A Cl atom (bonded to Al; one of 3 alike) of intact adsorbed AlCl3 on bare α-quartz SiO2(0001), closed by siloxane bridges (coverage 0.70 per nm²) was studied in HSE06 ΔSCF on r2SCAN+rVV10 geometries (remark: its lab check passed, but had no case like this), where its core-level Cl 2p3/2 binding energy (from the vacuum level of the adsorbate-free surface, calibrated to one measured line) equals 204.50 eV.
Within PBEsol ΔSCF on r2SCAN+rVV10 geometries, a Cl atom (in Cl5W; bonded to W; Cl-W 2.28 Å; one of 2 alike) of reacted WCl6 (split into Cl5W (on Hf and O) and Cl (on Hf)) on hydroxylated monoclinic HfO$_{2}$($\bar{1}$11) surface (2.3 terminal OH/nm², 2.3 bridging OH/nm²) (surface concentration Γ = 0.76 nm⁻²) (remark: its lab check passed, but had no case like this; other products may be lower; less sure, as electrons probably drifted into a level that the hole pulls down) is found to have a core-level Cl 2p3/2 binding energy (from the vacuum level of the adsorbate-free surface, calibrated to one measured line) of 204.34 eV.
A Cl atom (bonded to Ta, and to Al of the surface; one of 4 alike) of intact adsorbed TaCl5 on bare AlN(10-10) (coverage 1.08 per nm²) was studied in HSE06 ΔSCF on r2SCAN+rVV10 geometries (remark: its lab check passed, but had no case like this; partly dissociated, with a bond stretched by over 18%; at best metastable, as a reacted form is lower), where its core-level Cl 2p3/2 binding energy (from the vacuum level of the adsorbate-free surface, calibrated to one measured line) equals 204.18 eV.
A Cl atom (in ClMoO2; bonded to Mo) of reacted MoO2Cl2 (split into ClMoO2 (on Si) and Cl (on Si)) on (2×2) adatom and rest-atom reconstruction of bare Si(111) (surface concentration Γ = 0.65 nm⁻²) was studied in PBEsol ΔSCF on r2SCAN+rVV10 geometries (remark: its lab check passed, but had no case like this; the real surface's full reconstruction is left out; other products may be lower), where its core-level Cl 2p3/2 binding energy (from the vacuum level of the adsorbate-free surface, calibrated to one measured line) equals 203.51 eV.
A Cl atom (bonded to Ge; 4.0 Å above the adsorbate-free surface's top heavy atom) of intact adsorbed GeCl4 on Ir(111), with a quarter layer of O in fcc hollows (2×2) (coverage 0.98 per nm²) was studied in RPBE ΔSCF on r2SCAN+rVV10 geometries (remark: its lab check passed, but had no case like this; at best metastable, as a reacted form is lower), where its core-level Cl 2p3/2 binding energy (from the Fermi level, calibrated to one measured line) equals 198.08 eV.
Within r2SCAN ΔSCF on r2SCAN+rVV10 geometries, a Cl atom (in Cl3H3N2W; bonded to W; one of 3 alike) of the adsorbed product of the step N-WCl4* + N2H4 → N-WCl3(NHNH2)* + HCl (earlier: WCl5 binds at N-H and loses Cl as HCl) on (0001) surface of β-Si$_{3}$N$_{4}$ with NH$_{2}$ and NH coverages of 6.0 and 6.0 nm⁻² (surface concentration Γ = 0.67 nm⁻²) (remark: its lab check passed, but had no case like this; the product may have lower forms) is found to have a core-level Cl 2p3/2 binding energy (from the vacuum level of the adsorbate-free surface, calibrated to one measured line) of 202.14 eV.
Within PBEsol ΔSCF on r2SCAN+rVV10 geometries, a Cl atom (bonded to Ge of the surface; one of 2 alike) of the adsorbed product of the step MoO2Cl* → MoO2* + Cl* (earlier: MoO2Cl2 dissociates at its bond to Cl) on bare Ge(100), with buckled dimers (p(2×2)) (coverage 0.78 per nm²) (remark: its lab check passed, but had no case like this; the product may have lower forms) is found to have a core-level Cl 2p3/2 binding energy (from the vacuum level of the adsorbate-free surface, calibrated to one measured line) of 203.05 eV.
Within RPBE ΔSCF on r2SCAN+rVV10 geometries, a Cl atom (bonded to B, and to Ta of the surface; one of 2 alike) of intact adsorbed BCl3 on bare cubic TaN(100), distorted (coverage 0.65 per nm²) (remark: its lab check passed, but had no case like this; the thin slab distorts; the surface is metastable, as it has a lower form; the slab is probably too thin, so it may be 0.4 eV off; a bond of the surface opens) is found to have a core-level Cl 2p3/2 binding energy (from the Fermi level, calibrated to one measured line) of 200.39 eV.
A Cl atom (bonded to 3 Cu of the surface; one of 2 alike) of the adsorbed product of the step MoCl4* → MoCl3* + Cl* (earlier: MoCl5 dissociates at its bond to Cl) on pristine Cu(111) (surface concentration Γ = 1.14 nm⁻²) was studied in RPBE ΔSCF on r2SCAN+rVV10 geometries (remark: its lab check passed, but had no case like this; the product may have lower forms), where its core-level Cl 2p3/2 binding energy (from the Fermi level, calibrated to one measured line) equals 198.35 eV.
A Cl atom (bonded to 3 Pt of the surface; one of 2 alike) of the adsorbed product of the step WCl4* → WCl3* + Cl* (earlier: WCl5 dissociates at its bond to Cl) on pristine Pt(111) (surface concentration Γ = 0.94 nm⁻²) was studied in RPBE ΔSCF on r2SCAN+rVV10 geometries (remark: its lab check passed, but had no case like this; the program warned about the relaxation's electronic state; the product may have lower forms), where its core-level Cl 2p3/2 binding energy (from the Fermi level, calibrated to one measured line) equals 198.40 eV.
Within RPBE ΔSCF on r2SCAN+rVV10 geometries, a Cl atom (bonded to Ta) of intact adsorbed TaCl5 on bare W(110) (coverage 0.88 per nm²) (remark: its lab check passed, but had no case like this; partly dissociated, with a bond stretched by over 18%; at best metastable, as a reacted form is lower; a charge-transfer final state, so the main line may lie higher) is found to have a core-level Cl 2p3/2 binding energy (from the Fermi level, calibrated to one measured line) of 198.34 eV.
A Cl atom (no bond to the surface; accepting 3 H bonds from N) of reacted HCl (split into Cl (with no bond to the surface) and H (on N)) on TiN(111) with NH adsorbed at 100% of the lattice positions that the next N atoms would occupy (surface concentration Γ = 1.08 nm⁻²) was studied in RPBE ΔSCF on r2SCAN+rVV10 geometries (remark: its lab check passed, but had no case like this; an idealized termination; other products may be lower), where its core-level Cl 2p3/2 binding energy (from the Fermi level, calibrated to one measured line) equals 197.03 eV.
Within HSE06 ΔSCF on r2SCAN+rVV10 geometries, a Cl atom (in Cl3Zr; bonded to Zr, and to La of the surface; accepting 2 H bonds from O; one of 2 alike) of the adsorbed product of the step O-H* + ZrCl4 → O-ZrCl3* + HCl on hydroxylated hexagonal La$_{2}$O$_{3}$(0001) surface at a coverage of 10.0 OH nm⁻² (surface concentration Γ = 0.83 nm⁻²) (remark: its lab check passed, but had no case like this; one of several forms of this termination; the surface is metastable, as it has a lower form; the product may have lower forms; a little less sure, as it converged slowly) is found to have a core-level Cl 2p3/2 binding energy (from the vacuum level of the adsorbate-free surface, calibrated to one measured line) of 202.27 eV.
Within r2SCAN ΔSCF on r2SCAN+rVV10 geometries, a Cl atom (bonded to Si, and to Zr of the surface; Cl-Si 2.20 Å, Cl-surface Zr 2.71 Å) of intact adsorbed SiHCl3 on bare ($\bar{1}$11) surface of monoclinic ZrO$_{2}$ (surface concentration Γ = 0.75 nm⁻²) (remark: its lab check passed, but had no case like this; at best metastable, as a reacted form is lower) is found to have a core-level Cl 2p3/2 binding energy (from the vacuum level of the adsorbate-free surface, calibrated to one measured line) of 204.51 eV.
A Cl atom (in Cl3Ti; bonded to Ti; one of 2 alike) of reacted TiCl4 (split into Cl3Ti (on F, O and Zn) and Cl (on Zn)) on fluorinated wurtzite ZnO(10-10), with 11.9 F per nm² (coverage 0.75 per nm²) was studied in HSE06 ΔSCF on r2SCAN+rVV10 geometries (remark: its lab check passed, but had no case like this; the surface is metastable, as it has a lower form; other products may be lower), where its core-level Cl 2p3/2 binding energy (from the vacuum level of the adsorbate-free surface, calibrated to one measured line) equals 205.61 eV.
Within HSE06 ΔSCF on r2SCAN+rVV10 geometries, a Cl atom (bonded to Al of the surface) of reacted SiMe3Cl (split into C3H9Si (on O) and Cl (on Al)) on bare α-Al2O3(1-102) (coverage 0.82 per nm²) (remark: its lab check passed, but had no case like this; other products may be lower) is found to have a core-level Cl 2p3/2 binding energy (from the vacuum level of the adsorbate-free surface, calibrated to one measured line) of 202.97 eV.